Computed values

| Formula | Space group | System | Method | Result | experiment |
|---|---|---|---|---|---|
| orthorhombic BeHgSe$_{5}$Zn$_{3}$ | No. 44 | - | DFT-PBEsol | directionally averaged hole effective mass (harmonic mean) 0.215 m₀; G$_{Hill}$ 27.26 GPa; E$_{Hill}$ 71.75 GPa; Poisson's ratio (Voigt–Reuss–Hill average) 0.316; polycrystalline P-wave velocity 4.134 km/s | - |
| monoclinic CoMn$_{2}$O$_{4}$S$_{2}$ | No. 8 | +0.8% uniaxial strain along [010] | DFT-HSE06 | calculated electronic band gap 0.0 eV | - |
| trigonal InO$_{3}$Si | No. 162 | -1% uniaxial strain along [1-100] | DFT (LDA) | calculated electronic band gap 1.8 eV | - |
| orthorhombic ordered GaP$_{0.25}$As$_{0.25}$Sb$_{0.5}$ | No. 38 | at 0.5 GPa | DFT-r2SCAN | median optical excitation energy 3.812 eV | - |
| triclinic Cr$_{3}$Se$_{4}$ | No. 2 | +1.5% biaxial strain in the (001) plane | DFT-PBEsol | D(E) averaged from about 0.4 eV below to about 0.4 eV above E$_{F}$ 0.492 states/eV per atom; maximum atom-resolved spin moment 2.711 Bohr magnetons; E(ε) − E(0) 2.555 meV/atom; mean in-plane stress σ$_{∥}$ (positive = tensile) 1.564 GPa | unstrained Cr3Se4 (C2/m): ordered moment = 3 μB (for Cr, 4.2 K, Cr II site) |
| trigonal Hg$_{2}$Te$_{3}$Zn | No. 164 | - | HISS | calculated electronic band gap 0.0 eV | - |
| orthorhombic AlKSTe | No. 24 | - | M11 | calculated smallest direct gap 8.241 eV | - |
| monoclinic N$_{2}$Ra | No. 15 | - | DFT-HSE06 | D(E) averaged from about 0.2 eV below to about 0.2 eV above E$_{F}$ 0.332 states/eV per atom | - |